Simulation summary

Within r²SCAN, Ge on Al's site next to O on N's site in wurtzite AlN in P63mc (charge -2, Cs symmetry) is found to have an average distance between the defect O and its 3 neighbouring Al atoms in a supercell of 72 lattice sites sampled at a single k-point of 1.804 angstrom and a net integrated spin magnetization of 0 Bohr magnetons.